Relaxed structures from a DFT study of RuO2 (P42/mnm); rutile-type structure, in shear on (001) along [010]

They can include metastable forms, forms that only their symmetry keeps from distorting, and reference structures, such as a clean host or a free molecule. Many lattices were held, and may come from another functional.

The crystal (RuO2), relaxed in r2SCAN with its shear strain held at 1.4% and its other strains free:
{"group": "P2_1/c", "cell": {"a": 3.108, "b": 4.48, "c": 5.416, "beta": 124.21}, "sites": [["O", "4e", 0.3076, 0.1946, 0.8053], ["Ru", "2a", 0, 0, 0]]}

The crystal (RuO2), relaxed in r2SCAN with its shear strain held at 3.5% and its other strains free:
{"group": "P2_1/c", "cell": {"a": 3.109, "b": 4.486, "c": 5.356, "beta": 123.45}, "sites": [["O", "4e", 0.3104, 0.1939, 0.3046], ["Ru", "2c", 0, 0, 0.5]]}

The crystal (RuO2), relaxed in r2SCAN with its shear strain held at 7% and its other strains free:
{"group": "P2_1/c", "cell": {"a": 3.114, "b": 4.507, "c": 5.249, "beta": 122.29}, "sites": [["O", "4e", 0.1863, 0.6914, 0.1979], ["Ru", "2d", 0.5, 0, 0.5]]}

The crystal (RuO2), relaxed in r2SCAN with its shear strain held at 10.5% and its other strains free:
{"group": "P2_1/c", "cell": {"a": 3.124, "b": 4.537, "c": 5.13, "beta": 121.27}, "sites": [["O", "4e", 0.3159, 0.1874, 0.2981], ["Ru", "2c", 0, 0, 0.5]]}

The crystal (RuO2), relaxed in r2SCAN with its shear strain held at 14% and its other strains free:
{"group": "P2_1/c", "cell": {"a": 3.137, "b": 4.573, "c": 5.004, "beta": 120.4}, "sites": [["O", "4e", 0.1831, 0.6821, 0.2074], ["Ru", "2d", 0.5, 0, 0.5]]}

The crystal (RuO2), relaxed in r2SCAN with its shear strain held at 17.5% and its other strains free:
{"group": "P2_1/c", "cell": {"a": 3.154, "b": 4.605, "c": 4.877, "beta": 119.65}, "sites": [["O", "4e", 0.3177, 0.1764, 0.2866], ["Ru", "2c", 0, 0, 0.5]]}

The crystal (RuO2), relaxed in r2SCAN with its shear strain held at 21% and its other strains free:
{"group": "P2_1/c", "cell": {"a": 3.174, "b": 4.63, "c": 4.752, "beta": 118.96}, "sites": [["O", "4e", 0.3189, 0.1705, 0.2807], ["Ru", "2c", 0, 0, 0.5]]}

The crystal (RuO2), relaxed in r2SCAN with its shear strain held at 24.5% and its other strains free:
{"group": "P2_1/c", "cell": {"a": 3.198, "b": 4.65, "c": 4.63, "beta": 118.35}, "sites": [["O", "4e", 0.1796, 0.6645, 0.2252], ["Ru", "2d", 0.5, 0, 0.5]]}

The crystal (RuO2), relaxed in r2SCAN with its shear strain held at 28% and its other strains free:
{"group": "P2_1/c", "cell": {"a": 3.218, "b": 4.669, "c": 4.513, "beta": 117.67}, "sites": [["O", "4e", 0.1786, 0.6587, 0.2316], ["Ru", "2d", 0.5, 0, 0.5]]}

The crystal (RuO2), relaxed in r2SCAN with its shear strain held at 31.5% and its other strains free:
{"group": "P2_1/c", "cell": {"a": 3.239, "b": 4.694, "c": 4.391, "beta": 117.09}, "sites": [["O", "4e", 0.1786, 0.6522, 0.2392], ["Ru", "2d", 0.5, 0, 0.5]]}

The crystal (RuO2), relaxed in r2SCAN with its shear strain held at 35% and its other strains free:
{"group": "P2_1/c", "cell": {"a": 3.253, "b": 4.748, "c": 4.249, "beta": 116.66}, "sites": [["O", "4e", 0.1762, 0.6456, 0.248], ["Ru", "2d", 0.5, 0, 0.5]]}

The crystal (RuO2), relaxed in r2SCAN with its shear strain held at 38.5% and its other strains free:
{"group": "P2_1/c", "cell": {"a": 3.21, "b": 5.524, "c": 3.625, "beta": 123.37}, "sites": [["O", "4e", 0.2978, 0.1364, 0.6476], ["Ru", "2a", 0, 0, 0]]}

The crystal (RuO2), relaxed in r2SCAN with its shear strain held at 36.75% and its other strains free:
{"group": "P2_1/c", "cell": {"a": 3.238, "b": 4.839, "c": 4.114, "beta": 116.8}, "sites": [["O", "4e", 0.3287, 0.1395, 0.2414], ["Ru", "2c", 0, 0, 0.5]]}

The crystal (RuO2), relaxed in r2SCAN with its shear strain held at 35.88% and its other strains free:
{"group": "P2_1/c", "cell": {"a": 3.249, "b": 4.78, "c": 4.193, "beta": 116.63}, "sites": [["O", "4e", 0.3257, 0.1429, 0.7478], ["Ru", "2a", 0, 0, 0]]}

The crystal (RuO2), relaxed in r2SCAN with its shear strain held at 33.65% and its other strains free:
{"group": "P2_1/c", "cell": {"a": 3.25, "b": 4.717, "c": 4.31, "beta": 116.77}, "sites": [["O", "4e", 0.1771, 0.6484, 0.2442], ["Ru", "2d", 0.5, 0, 0.5]]}

The crystal (RuO2), relaxed in PBEsol with its shear strain held at 1.4% and its other strains free:
{"group": "P2_1/c", "cell": {"a": 3.094, "b": 4.467, "c": 5.397, "beta": 124.17}, "sites": [["O", "4e", 0.3085, 0.1939, 0.306], ["Ru", "2c", 0, 0, 0.5]]}

The crystal (RuO2), relaxed in PBEsol with its shear strain held at 3.5% and its other strains free:
{"group": "P2_1/c", "cell": {"a": 3.095, "b": 4.476, "c": 5.335, "beta": 123.43}, "sites": [["O", "4e", 0.3113, 0.1928, 0.805], ["Ru", "2a", 0, 0, 0]]}

The crystal (RuO2), relaxed in PBEsol with its shear strain held at 7% and its other strains free:
{"group": "P2_1/c", "cell": {"a": 3.101, "b": 4.498, "c": 5.226, "beta": 122.29}, "sites": [["O", "4e", 0.1847, 0.6903, 0.6974], ["Ru", "2b", 0.5, 0, 0]]}

The crystal (RuO2), relaxed in PBEsol with its shear strain held at 10.5% and its other strains free:
{"group": "P2_1/c", "cell": {"a": 3.11, "b": 4.531, "c": 5.102, "beta": 121.32}, "sites": [["O", "4e", 0.318, 0.1861, 0.7985], ["Ru", "2a", 0, 0, 0]]}

The crystal (RuO2), relaxed in PBEsol with its shear strain held at 14% and its other strains free:
{"group": "P2_1/c", "cell": {"a": 3.124, "b": 4.568, "c": 4.971, "beta": 120.53}, "sites": [["O", "4e", 0.3196, 0.1807, 0.793], ["Ru", "2a", 0, 0, 0]]}

The crystal (RuO2), relaxed in PBEsol with its shear strain held at 17.5% and its other strains free:
{"group": "P2_1/c", "cell": {"a": 3.143, "b": 4.597, "c": 4.842, "beta": 119.83}, "sites": [["O", "4e", 0.3214, 0.1753, 0.7875], ["Ru", "2a", 0, 0, 0]]}

The crystal (RuO2), relaxed in PBEsol with its shear strain held at 21% and its other strains free:
{"group": "P2_1/c", "cell": {"a": 3.163, "b": 4.622, "c": 4.714, "beta": 119.19}, "sites": [["O", "4e", 0.1768, 0.6694, 0.2184], ["Ru", "2d", 0.5, 0, 0.5]]}

The crystal (RuO2), relaxed in PBEsol with its shear strain held at 24.5% and its other strains free:
{"group": "P2_1/c", "cell": {"a": 3.186, "b": 4.637, "c": 4.594, "beta": 118.58}, "sites": [["O", "4e", 0.3254, 0.1638, 0.7759], ["Ru", "2a", 0, 0, 0]]}

The crystal (RuO2), relaxed in PBEsol with its shear strain held at 28% and its other strains free:
{"group": "P2_1/c", "cell": {"a": 3.206, "b": 4.655, "c": 4.473, "beta": 117.95}, "sites": [["O", "4e", 0.1733, 0.6581, 0.2309], ["Ru", "2d", 0.5, 0, 0.5]]}

The crystal (RuO2), relaxed in PBEsol with its shear strain held at 35% and its other strains free:
{"group": "P2_1/c", "cell": {"a": 3.232, "b": 4.75, "c": 4.182, "beta": 117.15}, "sites": [["O", "4e", 0.1698, 0.6434, 0.2516], ["Ru", "2d", 0.5, 0, 0.5]]}

The crystal (RuO2), relaxed in PBEsol with its shear strain held at 31.5% and its other strains free:
{"group": "P2_1/c", "cell": {"a": 3.225, "b": 4.68, "c": 4.347, "beta": 117.44}, "sites": [["O", "4e", 0.328, 0.1518, 0.7611], ["Ru", "2a", 0, 0, 0]]}

The crystal (RuO2), relaxed in RPBE with its shear strain held at 1.4% and its other strains free:
{"group": "P2_1/c", "cell": {"a": 3.134, "b": 4.562, "c": 5.498, "beta": 123.95}, "sites": [["O", "4e", 0.1925, 0.6945, 0.6946], ["Ru", "2b", 0.5, 0, 0]]}

The crystal (RuO2), relaxed in RPBE with its shear strain held at 3.5% and its other strains free:
{"group": "P2_1/c", "cell": {"a": 3.136, "b": 4.566, "c": 5.44, "beta": 123.17}, "sites": [["O", "4e", 0.1898, 0.6941, 0.195], ["Ru", "2d", 0.5, 0, 0.5]]}

The crystal (RuO2), relaxed in RPBE with its shear strain held at 7% and its other strains free:
{"group": "P2_1/c", "cell": {"a": 3.141, "b": 4.58, "c": 5.337, "beta": 121.95}, "sites": [["O", "4e", 0.3139, 0.1924, 0.8034], ["Ru", "2a", 0, 0, 0]]}

The crystal (RuO2), relaxed in RPBE with its shear strain held at 10.5% and its other strains free:
{"group": "P2_1/c", "cell": {"a": 3.151, "b": 4.602, "c": 5.228, "beta": 120.85}, "sites": [["O", "4e", 0.1835, 0.6895, 0.1994], ["Ru", "2d", 0.5, 0, 0.5]]}

The crystal (RuO2), relaxed in RPBE with its shear strain held at 14% and its other strains free:
{"group": "P2_1/c", "cell": {"a": 3.166, "b": 4.631, "c": 5.11, "beta": 119.87}, "sites": [["O", "4e", 0.1819, 0.6854, 0.2033], ["Ru", "2d", 0.5, 0, 0.5]]}

The crystal (RuO2), relaxed in RPBE with its shear strain held at 17.5% and its other strains free:
{"group": "P2_1/c", "cell": {"a": 3.186, "b": 4.658, "c": 4.99, "beta": 119.06}, "sites": [["O", "4e", 0.1808, 0.6804, 0.2081], ["Ru", "2d", 0.5, 0, 0.5]]}

The crystal (RuO2), relaxed in RPBE with its shear strain held at 21% and its other strains free:
{"group": "P2_1/c", "cell": {"a": 3.209, "b": 4.684, "c": 4.867, "beta": 118.35}, "sites": [["O", "4e", 0.1803, 0.6748, 0.2136], ["Ru", "2d", 0.5, 0, 0.5]]}

The crystal (RuO2), relaxed in RPBE with its shear strain held at 24.5% and its other strains free:
{"group": "P2_1/c", "cell": {"a": 3.234, "b": 4.708, "c": 4.748, "beta": 117.7}, "sites": [["O", "4e", 0.32, 0.169, 0.7806], ["Ru", "2a", 0, 0, 0]]}

The crystal (RuO2), relaxed in RPBE with its shear strain held at 28% and its other strains free:
{"group": "P2_1/c", "cell": {"a": 3.262, "b": 4.728, "c": 4.63, "beta": 117.13}, "sites": [["O", "4e", 0.3201, 0.1629, 0.7744], ["Ru", "2a", 0, 0, 0]]}

The crystal (RuO2), relaxed in RPBE with its shear strain held at 31.5% and its other strains free:
{"group": "P2_1/c", "cell": {"a": 3.29, "b": 4.748, "c": 4.516, "beta": 116.56}, "sites": [["O", "4e", 0.1803, 0.6573, 0.232], ["Ru", "2d", 0.5, 0, 0.5]]}

The crystal (RuO2), relaxed in RPBE with its shear strain held at 35% and its other strains free:
{"group": "P2_1/c", "cell": {"a": 3.319, "b": 4.778, "c": 4.401, "beta": 116.08}, "sites": [["O", "4e", 0.1818, 0.6511, 0.2398], ["Ru", "2d", 0.5, 0, 0.5]]}

The crystal (RuO2), relaxed in RPBE with its shear strain held at 38.5% and its other strains free:
{"group": "P2_1/c", "cell": {"a": 3.302, "b": 4.921, "c": 4.161, "beta": 116.18}, "sites": [["O", "4e", 0.1739, 0.6395, 0.2574], ["Ru", "2d", 0.5, 0, 0.5]]}

The crystal (RuO2), relaxed in RPBE with its shear strain held at 36.75% and its other strains free:
{"group": "P2_1/c", "cell": {"a": 3.327, "b": 4.816, "c": 4.322, "beta": 115.97}, "sites": [["O", "4e", 0.1818, 0.6469, 0.2453], ["Ru", "2d", 0.5, 0, 0.5]]}

The crystal (RuO2), relaxed in RPBE with its shear strain held at 37.62% and its other strains free:
{"group": "P2_1/c", "cell": {"a": 3.321, "b": 4.847, "c": 4.265, "beta": 115.92}, "sites": [["O", "4e", 0.1794, 0.6441, 0.249], ["Ru", "2d", 0.5, 0, 0.5]]}

The crystal (RuO2), relaxed in RPBE with its shear strain held at 35.97% and its other strains free:
{"group": "P2_1/c", "cell": {"a": 3.322, "b": 4.797, "c": 4.357, "beta": 115.99}, "sites": [["O", "4e", 0.1818, 0.6485, 0.243], ["Ru", "2d", 0.5, 0, 0.5]]}
